[DFT-r2SCAN] MgRh4Se8 (space group F-43m): density of states at the Fermi level = 1.04 per eV per atom
[DFT-r2SCAN] V11Fe (space group Immm): worst-axis ρ0λ = 7.81 ×10⁻¹⁶ Ω m², spin polarization of the current = 21 %